At the r²SCAN level, BaMo2TeO9 (P2_1) shows a mean Ba on-site force constant of 69 N/m, a mean Mo on-site force constant of 750 N/m, a mean Te on-site force constant of 422 N/m and a mean O on-site force constant of 243 N/m.

According to r²SCAN, YbGa2 (P6_3/mmc) has a slope of ω(P) for the highest-energy phonon of 4.3 cm-1/GPa, a γ_i of the highest-frequency mode of 1.26, a γ_min for phonon modes with ω ≥ 50 cm-1 of 0.8 and a bulk modulus (K) of 62 GPa.

According to r2SCAN + spin-orbit coupling, Ag4CdSi2S7 (Cc) has an intrinsic Seebeck coefficient along the direction of highest electrical conductivity at 900 K of -879 μV K⁻¹, an intrinsic Seebeck coefficient along the second most conductive axis at 900 K of -634 μV K⁻¹ and a Seebeck coefficient S of the undoped material at 900 K along the principal axis of lowest conductivity of -848 μV K⁻¹.

According to r2SCAN+rVV10, Mn3Sb4(N2H4)2(OH)2S8 (P-1) (remark: without LO-TO splitting) has an ω_max(Γ) of 3506 cm⁻¹.